NbTiGe<sub>2</sub> [P2/m, No. 10] | HSE | E<sub>f</sub>: -0.42 eV/atom
La<sub>2</sub>FeAlO<sub>6</sub> [I4/m, No. 87], (001)-plane biaxial strain: -1.5% | r²SCAN (remark: not the ground state; without LO-TO splitting) | highest optical phonon frequency at Γ: 755 cm⁻¹
monoclinic BaCO3 [P21/m], at 12 GPa | GGA-PBEsol | static k value: 9.2; vs lab value: BaCO3 (Pnma) at ambient pressure: static permittivity 8.53 (291 K, at 200 kHz)
PbSi2 [P2/m], on the lattice of SnSi2 | r²SCAN | calculated band-gap energy: 0.00 eV
VWGe<sub>2</sub>Si<sub>2</sub> [P4mm, No. 99] | r²SCAN | E<sub>f</sub>: -0.16 eV/atom
niobyl phosphate (NbPO<sub>5</sub>) [P4/nmm, No. 129], (100)-plane biaxial strain: +1.6% | SevenNet-0+D3(BJ) (machine-learned potential) | ΔE vs. the undeformed cell: 4.247 meV/atom | half-trace of the in-plane stress tensor (compression negative): 3.281 GPa
TaV<sub>2</sub>W<sub>2</sub>Mo [Amm2, No. 38] | r2SCAN+SOC | cell volume per atom: 15.3 Å^3/atom
Zn<sub>3</sub>SiAl [P6<sub>3</sub>mc, No. 186] | SG4 | cell volume per atom: 14.8 Å^3/atom
NbCo<sub>2</sub>Cu [Fm-3m, No. 225] | optB88-vdW | mean density of states in a window of roughly ±0.2 eV centred on E<sub>F</sub>: 0.412 states/eV per atom | average v<sub>F</sub>: 3.370 10⁵ m/s
Mg<sub>2</sub>IrCu<sub>3</sub> [R-3m, No. 166] | HSE | E<sub>f</sub>: -0.22 eV/atom
YAlCO [R-3m, No. 166] | GGA-PBEsol | hole effective mass m<sub>h</sub>* harmonically averaged over directions: 0.403 m₀ | arithmetic mean of the Voigt and Reuss shear moduli: 108.2 GPa | Young's modulus (Voigt–Reuss–Hill average): 265.6 GPa | elastic stiffness c11: 311.0 GPa | elastic stiffness c12: 76.96 GPa
In<sub>4</sub>AlPAs<sub>4</sub> [Imm2, No. 44] | DD-PBE0 | calculated direct gap E<sub>g</sub>,dir: 0.638 eV